DFT results

| Formula | Functional | Valence band offset (LiOH relative to BaSiF₆) [eV] | Conduction band offset (LiOH relative to BaSiF₆) [eV] |
|---|---|---|---|
| P4/nmm LiOH(001) on R-3m BaSiF6(10-10) | r2SCAN+rVV10 with HSE06 band edges | 3.13 | -1.00 |